amorphous SiO2 with 4.1 F per nm², with adsorbed OH, coverage 0.69 × 10¹⁴ cm⁻², molecular state
functional: r2SCAN+rVV10
remark: not checked against measurements; one small patch, and a learned potential made the glass; the surface is metastable, as it has a lower form
E_ads (negative for stable adsorption): -0.51 eV

Hf(NEt2)4 adsorbed on Ru(0001), with a full layer of H in fcc hollows, coverage 0.63 × 10¹⁴ cm⁻², molecular state
functional: r2SCAN+rVV10
remark: not checked against measurements; at best metastable, as a reacted form is lower in r2SCAN+rVV10
E_ads (negative for stable adsorption): -1.33 eV

amorphous HfO2 with 6.7 F per nm², with adsorbed ZrCl4, coverage 0.84 × 10¹⁴ cm⁻², molecular state
functional: ωB97M-V//r2SCAN+rVV10
remark: not checked against measurements; one small patch, and a learned potential made the glass; the surface is metastable, as it has a lower form; a bond of the surface opens
E_ads (negative for stable adsorption): -2.38 eV

GaCl3 adsorbed on hydroxylated α-Al2O3(0001), with 15.3 bridging OH per nm², coverage 0.73 per nm², intact
functional: rev-vdW-DF2//r2SCAN+rVV10
remark: not checked against measurements; counts from the monomer, though the vapour can be largely dimers
E_ads (negative for stable adsorption): -1.89 eV